Calculated properties

Crystal  System  observed  Theory  Remark  Result
crystalline HfWC₂ on a-ZrO₂, with 2 O/nm² at the interface  -  -  r²SCAN with HSE06 band edges  a learned potential made the glass; doubtful  φ_Bp 3.36 eV
ScAu/3C-SiC(110) Schottky contact  -  -  DFT-r2SCAN  -  γ_int 1.60 J/m2
cubic YH₂(110) deposited on cubic SrMg(110)  -  -  r²SCAN+rVV10  -  work of interfacial separation 1.05 J/m2; shortest nearest-neighbor distance across the interface 2.03 angstrom; contact potential difference Φ(YH₂) − Φ(SrMg) -1.22 eV
monoclinic Pt₆Si₅(001) deposited on hexagonal SrAgP(101̄0)  -  -  r²SCAN+rVV10  this method failed a lab check: work of separation  work of interfacial separation 1.56 J/m2
MgGa2 on AlN(000-1)  -  -  r²SCAN with HSE06 band edges  this method failed its lab check  φ_Bn 1.65 eV; φ_Bp 3.95 eV
Sr0.5Pb0.5Ti0.75Ge0.25O3/YInO3 on SrTiO3(001)  -  -  a dielectric-dependent hybrid + SOC  this method failed a lab check: barrier for electrons  conduction band lineup (YInO₃ measured from Sr₀.₅Pb₀.₅Ti₀.₇₅Ge₀.₂₅O₃) 1.481 eV
amorphous Ga2O3 on Si3Ge  -  -  DFT-r2SCAN  a learned potential made the glass; this method failed its lab check  mass density of the insulator 4.987 g cm⁻³; insulator ε_∞ 3.396
monoclinic Zn₂V₂O₇(110) covered by tetragonal Na₂HgO₂(001)  -  -  r²SCAN+rVV10 with HSE06 band edges  -  valence band lineup (Na₂HgO₂ measured from Zn₂V₂O₇) 2.17 eV; conduction band lineup (Na₂HgO₂ measured from Zn₂V₂O₇) 1.51 eV
tetragonal TlInSe₂(100) covered by cubic AlP(111)A  -  -  r²SCAN+rVV10 with HSE06 band edges  -  valence band lineup (AlP measured from TlInSe₂) -1.81 eV
Pm-3m FeRh(110) on Pm-3m Ti3AlC(110)  -  -  r²SCAN+rVV10  -  work of interfacial separation 4.44 J/m2; shortest nearest-neighbor distance across the interface 2.58 angstrom
tetragonal ZnGeAs₂(110) covered by tetragonal AgInS₂(110)  -  -  r²SCAN+rVV10 with dielectric-dependent hybrid r²SCAN band edges  not checked against measurements  valence band lineup (AgInS₂ measured from ZnGeAs₂) -1.11 eV; conduction band lineup (AgInS₂ measured from ZnGeAs₂) -0.33 eV
I4/mmm WSi2(101) on F-43m ZrCoBi(110)  -  -  r²SCAN+rVV10  this method failed a lab check: work of separation  work of interfacial separation 2.91 J/m2
Pt(001)/ZrO₂(1̄11) (baddeleyite type)  -  -  r²SCAN+rVV10 with HSE06 band edges  -  φ_Bn 2.29 eV
P4/nmm PaAs2(001) on Fm-3m SnF3(100)  -  -  r²SCAN+rVV10  this method failed a lab check: work of separation  work of interfacial separation 0.45 J/m2
Co(0001) on SiC(11−20) (4H structure)  -  Co on SiC: work of adhesion 1.858 J/m² (ceramic, 1803 K, liquid metal with 42.1 at% Si, reaction-bonded SiC, sessile drop contact angle)  r²SCAN+rVV10  this method failed its lab check  work of separation (WoS) 3.39 J/m2; work of adhesion (limited to the metal's work of cohesion) 3.39 J/m2; wetting angle 71 degrees
hexagonal Cr₂AlC(0001) deposited on hexagonal AlN(112̄0)  -  -  r²SCAN+rVV10  -  shortest nearest-neighbor distance across the interface 2.01 angstrom; interfacial dipole 0.54 eV
WC-type MoP(0001) contact to monoclinic ScAl₃N₄(010) [wurtzite (11-20)]  -  -  r²SCAN+rVV10 with HSE06 band edges  this method failed a lab check: a barrier's change between two metals on one substrate  φ_Bn 2.23 eV; φ_Bp 2.81 eV
I4/mmm Pt2Si(101) on R-3c AlF3(01-12)  -  -  r²SCAN+rVV10 with HSE06 band edges  this method failed a lab check: a barrier's change between two metals on one substrate  φ_Bn 2.34 eV; φ_Bp 8.41 eV
γ′-Cu₃Al(001) deposited on CsCl-type ThTe(110)  -  -  r²SCAN+rVV10  -  work of interfacial separation 2.10 J/m2; shortest nearest-neighbor distance across the interface 2.65 angstrom; contact potential difference Φ(Cu₃Al) − Φ(ThTe) 2.15 eV
Ba(110)/orthorhombic perovskite-structured LaScO₃(001)  -  -  r²SCAN+rVV10 with HSE06 band edges  -  φ_Bn 1.31 eV
orthorhombic ZnSb(001) deposited on enargite-type Cu₃PSe₄(010)  -  -  r²SCAN+rVV10  -  work of interfacial separation 0.63 J/m2; shortest nearest-neighbor distance across the interface 2.55 angstrom; interfacial dipole 0.11 eV
interface between a-Ta₀.₉Ti₀.₁O₂.₄₅ and GaN  -  -  DFT-r2SCAN  a learned potential made the glass  mass density of the insulator 6.625 g cm⁻³; insulator ε_∞ 4.075
rhombohedral LaCuO₂(011̄2) deposited on tetragonal InGaSb₂(001) [zincblende (100)]  -  -  r²SCAN+rVV10  -  work of interfacial separation 0.78 J/m2; shortest nearest-neighbor distance across the interface 1.93 angstrom; interfacial dipole -1.70 eV
NaCl-type TbTe(100) deposited on tetragonal InGaP₂(100) [zincblende (110)]  -  -  r²SCAN+rVV10  this method failed a lab check: work of separation  work of interfacial separation 1.05 J/m2
Ge in place of Si at the interface of CoSi2(001) on Si(001), with half a plane of Co  1.69×10¹⁴ per cm²  -  DFT-HSE06  an idealized interface; the same calculation in r2SCAN failed its lab check  electron barrier change due to interface doping, Φ_Bn(doped) − Φ_Bn(clean) -0.01 eV
P-6m2 MoP(0001) on I-4 ZnGa2Se4(100)  -  -  r²SCAN+rVV10  this method failed a lab check: work of separation  work of interfacial separation 2.12 J/m2
Ag₃Mo on a-ZrO₂  -  -  r²SCAN with HSE06 band edges  a learned potential made the glass; doubtful  φ_Bp 3.88 eV
P63/mmc Os(0001) on Fddd RuAl2(001)  -  -  r²SCAN+rVV10 with HSE06 band edges  this method failed a lab check: a barrier's change between two metals on one substrate  φ_Bn 0.96 eV; φ_Bp -0.37 eV
Ni(001)/rock salt-structured ScN(001)  -  -  r²SCAN+rVV10  -  equilibrium interfacial distance d_0 2.10 angstrom
cubic TiIr₃(111) deposited on orthorhombic FeP₂(010)  -  -  r²SCAN+rVV10  -  shortest nearest-neighbor distance across the interface 2.27 angstrom; interfacial dipole -0.16 eV
ML PdSe₂/Cr(110) interface  -  -  r²SCAN+rVV10 with HSE06 band edges  the sheet didn't stay whole; this method failed a lab check: a barrier's change between two contacts, against spectra  φ_Bn 1.123 eV; φ_Bp 1.122 eV
Ge/InₓAl₁₋ₓAs (x = 0.125) interface, strained to Ge (110)  -  -  HSE06 + SOC  -  valence band lineup (Ge measured from In₀.₁₂₅Al₀.₈₇₅As) 1.057 eV; theoretical band gap E_g of Ge 0.716 eV; theoretical band gap E_g of In₀.₁₂₅Al₀.₈₇₅As 1.811 eV